Calculated properties

| crystal | symmetry | system | functional | remark | electron work function [eV] | experiment |
|---|---|---|---|---|---|---|
| Co1 Cu1 Ni2 (110) | P4/mmm | film thickness 3.5 Å | DFT-r2SCAN | - | 4.80 | - |
| Ga1 Mg4 Zn1 (110) | P4/mmm | film thickness 9.2 Å | DFT-r2SCAN | - | 3.88 | - |
| Ni4 Pd1 (101) | I4/mmm | film thickness 10.1 Å | DFT-HSE06 | doubtful | 4.14 | - |
| Ti3W2Zn | P4/mmm | (110) surface, 4.5 Å film | DFT-PBEsol | - | 4.55 | - |
| B19 MoRh (001) | - | film thickness 14.3 Å | optB88-vdW | - | 5.18 | - |
| Te6 Ti2 Zr1 | P-31m | freestanding sheet, N = 2 layers | DFT-HSE06 | doubtful | 4.82 | - |
| Rh5Co | P-3m1 | (10-10) surface, 6.9 Å film | r²SCAN+rVV10 | doubtful | 4.78 | - |
| Pt2 Sn1 (100) | I4/mmm | film thickness 7.8 Å | DFT-PBEsol | - | 4.82 | - |
| Au1 Ta3 (110) | P4/mmm | film thickness 9.5 Å | mBEEF | - | 4.65 | - |
| Mo2 V1 (001) | P21/m | film thickness 14.9 Å | DFT-PBEsol | - | 4.19 | - |
| Mo4 Nb3 W4 | - | film with its surfaces parallel to the (100) planes, slab thickness of about 14 Å, indexed in the ordered cell, W atoms nearest the surface replaced with Ta | HISS | - | 3.84 | - |
| Nb1 Ni1 O4 (001) | C2/m | film thickness 18.4 Å | DFT-r2SCAN | - | 6.56 | - |
| Ga2 La1 Sc1 (110) | Fm-3m | film thickness 5.0 Å | DFT (LDA) | - | 3.21 | - |
| ScSe (scandium monoselenide) | P-6m2 | (11-20) face, film thickness 9.0 Å | DFT-HSE06 | - | 3.14 | - |
| YZr2N3 | I4/mmm | (001) surface, 20.9 Å film | DFT-r2SCAN | - | 2.09 | - |
| TaOsSb | - | (110) film, about 13 Å thick (on the ordered crystal's own axes) | DFT-PBEsol | - | 4.37 | - |
| SrMg2Y | P4/mmm | (110) surface, 11.1 Å film | DFT-HSE06 | - | 3.25 | - |
| La8AuZn2 | C2/m | (100) surface, 9.0 Å film | DFT-HSE06 | - | 2.91 | - |
| Ca2 Ga1 Si1 (010) | Amm2 | film thickness 4.4 Å | vdW-DF-cx | - | 1.05 | - |
| Bi2 Ti1 (100) | Fddd | film thickness 8.6 Å | vdW-DF3-opt1 | - | 4.39 | - |
| Zr2TiS3Se3 | - | Sc substituting for Zr (next to 3 S and 3 Se) in a sheet, 1 in 6 | TM | doubtful | 6.23 | - |
| A15 tungsten (311) | - | film thickness 4.4 Å | DFT-r2SCAN | - | 4.27 | W (Im-3m): work function = 4.55 eV ((311) face, 300 K, thermionic electron beam method) |
| Ag1 Ba2 | - | film with its surfaces parallel to the (100) planes, ~12 Å thick | DFT-r2SCAN | - | 2.60 | - |
| Co1 Cu5 Pt4 (100) | P-1 | film thickness 8.5 Å | DFT-HSE06 | - | 4.84 | - |